DFT results

formula & symmetry & system & functional & remark & result \\
\hline
FeCu8 & I4/mmm & - & r2SCAN+rVV10 & not the ground state; doubtful: it includes the strain energy of another functional's geometry & formation energy per atom 0.1 eV per atom \\
Co3Fe2Pt3 & Pmmm & - & GGA-PBEsol & - & N(E) within ~0.4 eV of E_F 0.978 states/eV per atom; DOS spin polarization near E_F -32.98 %; largest atomic spin magnetic moment 2.893 Bohr magnetons \\
Fr2Li3NaP2 & Pm & - & GGA-PBEsol & - & B_0 18 GPa \\
HfK3O9Ta2 & P-3m1 & W_Ta, 1 in 6 & GGA-PBEsol & - & N(E) within ~0.4 eV of E_F 0.361 states/eV per atom \\
BaNbNiAs2 & I-4m2 & Bi substituting for As, 1 in 10 & HSE & - & substitutional energy 1.7 eV \\
CoPd2Ti3 & P4/mmm & neutral V_Co, 24-atom cell, from the pure elements & MACE-MPA-0 (machine-learned potential) & - & ΔE_f 1.8 eV \\
AlS2Sn & I4/mcm & (100) facet, 7.8 Å film & PET-OMat-S (machine-learned potential) & - & surface energy σ 0.1 J m⁻² \\
Hf2N2Ti & C2/m & - & PBEsol+DMFT & - & maximum long-time d-shell magnetic moment in the paramagnetic phase 0.094 Bohr magnetons; largest unscreened (instantaneous) d-shell local moment 1.498 Bohr magnetons; mass enhancement m*/m 1.076 \\
HHgI & P1 & 2D form, 2 layers & rMGGAC & - & ionization energy 6.4 eV \\
ClLiO2 & - & S_Cl in a sheet, 1 in 8 & r²SCAN & - & substitutional energy -2.8 eV \\
Al3NbRu6Ti2 & P-3m1 & (10-10) facet, 3.7 Å film & optPBE-vdW & - & computed band-gap energy 0.0 eV \\
Ag2CrF8Ga & Cmmm & - & r2SCAN+rVV10 & - & largest atomic spin magnetic moment 2.520 Bohr magnetons \\